Simulation summary

Compound	Symmetry	Theory	Remark	Highest phonon wavenumber at q = 0 (without LO–TO splitting) [cm^-1]
Bi<sub>2</sub>GaIn	P4<sub>2</sub>/nmc	SevenNet-l3i5 (machine-learned potential)	without LO-TO splitting	114